First-principles data

1. CHCHCC adsorbed on Al-terminated Ni2Al3(10-11): optB88-vdW//rev-vdW-DF2 (remark: the same calculation in rev-vdW-DF2 missed its lab check) E_f (vs. CH4(g), H2(g)) 4.63 eV
2. CHCHCCHCHCHC on Rh(100): optB88-vdW//rev-vdW-DF2 (remark: the same calculation in rev-vdW-DF2 missed its lab check) E_f (vs. CH4(g), H2(g)) 5.92 eV
3. Ni(NO)–NiSi(010) adsorption system (nickel/silicon surface termination, Miller indices in the b < a < c setting): RPBE//rev-vdW-DF2 (remark: the same calculation in rev-vdW-DF2 missed its lab check) formation energy w.r.t. Ni(s) + NH3(g) + H2O(g) + H2(g) 2.24 eV
4. O vacancy defect near the interface of an amorphous SiO2 film with a β-Ga2O3(-201) substrate, 3.0 Å into the β-Ga2O3 from interface 2, at a site bonded to 4 Ga, Fermi level at the VBM of β-Ga2O3, against O2 molecules: HSE (remark: one site in one model; not checked against measurements) E_form(q = +1) 2.26 eV, E_form(q = 0) 4.93 eV, E_form(q = -1) 9.32 eV
5. N-on-O substitution near the SiO2/polar GaN interfaces, 0.7 Å into the amorphous SiO2 from interface 1, the Ga face, (0001), of GaN against SiO2, at a site bonded to 2 Ga + 1 Si, Fermi level at the VBM of GaN, against N2 molecules and O2 molecules: HSE (remark: one site in one model; not checked against measurements) E_form(q = +1) 3.62 eV, E_form(q = 0) 4.42 eV, E_form(q = -1) 6.36 eV
6. O vacancy in the vicinity of the a-HfO2/a-La2O3 interface, 4.9 Å into a-La2O3 from interface 1, 4 La neighbors, EF = E_VBM(a-La2O3), O2 molecule reference: HSE (remark: one site in one model; not converged with the cell's size; not checked against measurements) E_form(q = +1) 1.96 eV
7. SiH3SiH2SiH2* on Si-terminated tetragonal WSi2(112) precovered with 9.6 Si*/nm², lateral cell area: 1.24 nm²: r2SCAN+rVV10//rev-vdW-DF2 (remark: the same calculation in rev-vdW-DF2 missed its lab check on clean surfaces; the surface itself rearranges) E_f (vs. SiH4(g), H2(g)) -1.24 eV, adsorption energy difference from the bare surface (positive if weaker) -0.13 eV
8. CH3CH(CH3)NC(CH3)N on Al/Cu-terminated θ-CuAl2(101): optB88-vdW//rev-vdW-DF2 (remark: the same calculation in rev-vdW-DF2 missed its lab check) E_f [CH4(g)/NH3(g)/H2(g) reference] 2.94 eV